First-principles data

* tetragonal BTO (P4mm, no. 99), brittle cleavage parallel to the (110) crystallographic plane, tetragonal perovskite, cut through one atomic plane with its atoms divided between the two faces, O-terminated on both: r2SCAN (remark: in r2SCAN the structure is unstable, or nearly so, even before it's strained; this cut was chosen for its relaxed work, and a flat one may break fewer bonds) density of broken bonds 25.9 per nm²